DFT results

1. HgCd2ZnSe4 (space group I-4), temperature: 300: r2SCAN+rVV10 phonon thermal conductivity κph in the direction where it is highest, from the Boltzmann equation with r2SCAN at 300 K 1.44 W m-1 K-1, Tr(κL)/3 of the isotopically pure material at 300 K (BTE, r2SCAN functional) 1.33 W m-1 K-1, 4ph share of heat-carrying phonon scattering at T = 300 K in vdW-corrected r2SCAN 31 %, phonon mean free path at 50% cumulative lattice thermal conductivity at 300 K (BTE, r2SCAN) 31.4 nm, aa component of the lattice thermal conductivity tensor at 300 K (BTE with r2SCAN force constants) 1.44 W m-1 K-1, lattice thermal conductivity along the b axis at 300 K (BTE, r2SCAN) 1.44 W m-1 K-1
2. Ni2MnS3 (space group P63/mmc), gap: HSE06, wavelength: 193, period: 100, width: 30, height: 150: an index that was given by hand (remark: with an index that was given by hand) wire-grid PER at 193 nm 48.3 dB, wire grid polarizer transmission (193 nm) 27 %, Re(ñ) of the film at 193 nm 2.23, extinction coefficient κ of the film at a wavelength of 193 nm 1.21
3. Sc2HfTaRu4 (space group P4/mmm): GGA-PBEsol magnetic moment per atom 0.00 μ_B/atom
4. ZnSc5N6 (space group R3m): r²SCAN (remark: the magnetic order is undecided) largest atomic magnetic moment 0.43 μB, saturation magnetisation μ_0M_s 0.06 T, magnitude of the spin polarisation P at the Fermi energy 73 %
5. Ca2Te7O16 (space group C2): HSE06 calculated band gap Eg 4.07 eV
6. Al3Ti4N7 (space group P3m1): PBEsol with the coupling to phonons electronic heat capacity coefficient γel 14.66 mJ/(mol K²)
7. Al4SbAs3 (space group P-43m): r2SCAN+rVV10 ΔHf -0.48 eV/atom
8. VMoO5 (space group P4/nmm): HSE06 ΔHf -2.22 eV/atom
9. Cs12BaSn5I12 (space group P3m1): r²SCAN magnetic moment per atom 0.00 μ_B/atom
10. Se3S (space group P3121): r²SCAN G-modulus 7 GPa, Young's modulus E 17 GPa
11. PbSn2O6 (space group P4_2/mnm), (1 1 0) face: r²SCAN valence band maximum below the vacuum level 7.55 eV
12. Sc3TiN4 (space group Pm-3m): r²SCAN calculated band gap Eg 0.00 eV
13. CdZnSb2 (space group Pca2_1), temperature: 600, bands: hse06, carriers: electrons, doping: 19: strained cells' levels (r2SCAN, without spin-orbit coupling) conduction-band deformation potential 1.8 eV
14. ZnBPO (space group R3m), temperature: 300, grain: 20: r²SCAN phonon thermal conductivity κph in the direction where it is highest, from the Boltzmann equation with r2SCAN at 300 K 29.72 W m-1 K-1, Tr(κL)/3 of the isotopically pure material at 300 K (BTE, r2SCAN functional) 30.27 W m-1 K-1, four-phonon scattering fraction for heat-carrying modes at 300 K from the Boltzmann transport equation with r2SCAN 5.9 %, phonon mean free path at 50% cumulative lattice thermal conductivity at 300 K (BTE, r2SCAN) 157.9 nm, aa component of the lattice thermal conductivity tensor at 300 K (BTE with r2SCAN force constants) 29.72 W m-1 K-1, lattice thermal conductivity along the b axis at 300 K (BTE, r2SCAN) 29.72 W m-1 K-1
15. MgZrN2 (space group R-3m): r²SCAN average volume per atom 11.4 Å³/atom
16. LaIrSb3 (space group Pbcm), (2 0 1) face: r²SCAN surface formation energy 0.90 J m⁻²
17. TiW (space group C2/m): r²SCAN density 11.74 g cm⁻³, decomposition energy (negative if stable) 90 meV atom⁻¹, crystal binding energy relative to isolated atoms 6.29 eV/atom, density of states at the Fermi level 0.99 per eV per atom
18. Pt2SnO6 (space group C2/m), (2 0 1) face: r²SCAN valence band maximum below the vacuum level 7.01 eV
19. LiHfFeAs (space group F-43m): r2SCAN+rVV10 G-modulus 82 GPa, Young's modulus E 210 GPa
20. BaAu2SiS4 (space group I222): TASK calculated min. direct gap minus Eg (TASK mGGA) 0.39 eV
21. La4Al3I6 (space group P-31m): r²SCAN largest atomic magnetic moment 0.09 μB, saturation magnetisation μ_0M_s 0.02 T, magnitude of the spin polarisation P at the Fermi energy 27 %, energy advantage of parallel spin alignment over the best alternative arrangement 5 meV per magnetic atom
22. ScAlO3 (space group R3m), temperature: 300, grain: 20: Boltzmann equation in r2SCAN r2SCAN BTE lattice thermal conductivity at 300 K, averaged over x, y and z 21.26 W m-1 K-1, lattice thermal conductivity along the least conductive direction at 300 K (BTE, r2SCAN) 18.62 W m-1 K-1, max-to-min anisotropy ratio of the phonon thermal conductivity at 300 K from r²SCAN BTE calculations 1.21, mean relative phonon linewidth at 300 K (BTE, r2SCAN) 1.50 %, ratio of coherence conductivity κc to total lattice thermal conductivity κL at 300 K (BTE with the r2SCAN functional) 1.00 %, r²SCAN κl,avg at T = 300 K and grain size d = 20 nm 7.6 W m-1 K-1
23. Ag6ZnBe2Si3Se12 (space group I-4): r²SCAN average volume per atom 22.9 Å³/atom
24. BaNiH3 (space group Pm-3m): r²SCAN ΔHf -0.37 eV/atom
25. kyawthuite (BiSbO4) (space group C2/c), (1 0 0) face: r²SCAN surface formation energy 0.74 J m⁻²
26. K3InP2 (space group Ibam), (1 0 0) face: r²SCAN surface formation energy 0.23 J m⁻²
27. Y3Au3BiSb3 (space group R3c), temperature: 300, bands: hse06, carriers: holes, doping: 19: phonons at Γ and the response to a field (r2SCAN+rVV10) static dielectric constant εs (AMSET input) 31.6, effective polar phonon energy 14 meV
28. Gd2YH3O3 (space group Imm2), temperature: 300: r²SCAN (remark: without scattering by spins) phonon thermal conductivity κph in the direction where it is highest, from the Boltzmann equation with r2SCAN at 300 K 22.20 W m-1 K-1, Tr(κL)/3 of the isotopically pure material at 300 K (BTE, r2SCAN functional) 21.07 W m-1 K-1, aa component of the lattice thermal conductivity tensor at 300 K (BTE with r2SCAN force constants) 22.20 W m-1 K-1, lattice thermal conductivity along the b axis at 300 K (BTE, r2SCAN) 18.35 W m-1 K-1, κL,c(300 K) from DFT (r2SCAN) + phonon BTE 21.83 W m-1 K-1
29. Na4AgAu (space group P4/mcc): r2SCAN+rVV10 G-modulus 11 GPa, Young's modulus E 29 GPa
30. Ag2Bi4WO10 (space group Pc), (1 1 0) face: r2SCAN+rVV10 surface formation energy 0.91 J m⁻²
31. KTe2O6 (space group R-3m): r²SCAN G-modulus 68.5 GPa, Young's modulus E 169 GPa
32. CuPdO2 (space group Pmmm), temperature: 300: Boltzmann equation in r2SCAN+U average phonon linewidth-to-frequency ratio at 300 K from the Boltzmann transport equation with r2SCAN+U 0.70 %, κC/(κP + κC) at T = 300 K (r2SCAN+U phonon BTE) 0.18 %